{"compound": "6H-CdI2", "space_group": "P-3m1, no. 164", "system": "freestanding sheet, 4 monolayers", "method": "GGA-PBEsol", "ionization potential (IP) [eV]": 6.2}
{"compound": "TaSi3C4", "space_group": "P3m1, no. 156", "system": "neutral V_C (site 1 of 4), supercell size: 32 atoms", "method": "GGA-PBEsol", "N(E) within ~0.4 eV of EF [states/eV per atom]": 0.211}
{"compound": "ordered InAs0.5Sb0.5", "space_group": "R-3m, no. 166", "system": "neutral V_In, 28-atom supercell, referenced to the pure elements", "method": "GGA-PBE", "formation energy [eV]": 0.5}
{"compound": "HfTi2Nb3N6", "space_group": "C2/m, no. 12", "method": "PW91", "remark": "doubtful: it includes the strain energy of another functional's geometry", "heat of formation [eV/atom]": -1.4}
{"compound": "TaSi2", "space_group": "I4/mmm", "system": "(100) surface, 9.8 Å film", "method": "GGA-PBEsol", "N(E) within ~0.2 eV of EF [states/eV per atom]": 0.635}
{"compound": "ordered Zr0.5Ti0.5N", "space_group": "R-3m, no. 166", "system": "(11-20) slab, 7.8-Å-thick slab", "method": "optB88-vdW", "remark": "doubtful", "N(E) within ~0.2 eV of EF [states/eV per atom]": 0.490}
{"compound": "AlTaO4", "space_group": "Cmmm, no. 65", "system": "Zn_Al, 1 in every 4 substituted", "method": "GGA-PBEsol", "substitution energy [eV]": 5.7}
{"compound": "L11 PtCu", "system": "(10-10) slab, 6.3-Å-thick slab", "method": "BLYP", "N(E) within ~0.2 eV of EF [states/eV per atom]": 0.798}